Calculated properties

triclinic Cs6Na2Pb7Sb in P1 (close pair) was studied in PBEsol (remark: doubtful), where its pairwise interaction energy ΔE_int (positive = repulsive) equals -0.031 eV.

rhombohedral Mg8C8GeN15 in R3m (close pair) was studied in TM (remark: doubtful: it includes the strain energy of another functional's geometry), where its pairwise interaction energy ΔE_int (positive = repulsive) equals -2.607 eV.

Ta16Ru2C9 in C2/m (close pair) was studied in r2SCAN+SOC (remark: doubtful: it includes the strain energy of another functional's geometry), where its pairwise interaction energy ΔE_int (positive = repulsive) equals 0.128 eV.

triclinic Ca2Hf2Ge2O9Cl in P1 (close pair) was studied in HSE06 (remark: doubtful: it includes the strain energy of another functional's geometry), where its pairwise interaction energy ΔE_int (positive = repulsive) equals -3.614 eV.

Within PET-MAD-S 1.6 (machine-learned potential), triclinic LiPb5Cd2Te8 in P1 (far pair) is found to have a pairwise interaction energy ΔE_int (positive = repulsive) of 0.160 eV.

Within PET-MAD-S 1.6 (machine-learned potential), monoclinic In8PoS7Se4 in Cm (close pair) is found to have a pairwise interaction energy ΔE_int (positive = repulsive) of 0.392 eV.

Within r2SCAN+SOC, orthorhombic Ti9Ta2Pd16 in Fmm2 (far pair) (remark: doubtful: it includes the strain energy of another functional's geometry) is found to have a pairwise interaction energy ΔE_int (positive = repulsive) of 0.161 eV.

orthorhombic Co8Ga7Ni in Cmmm (middle pair) was studied in PBEsol (remark: doubtful: the cells may be in different spin or electronic states, so their differences needn't come from the stated change), where its pairwise interaction energy ΔE_int (positive = repulsive) equals 0.168 eV.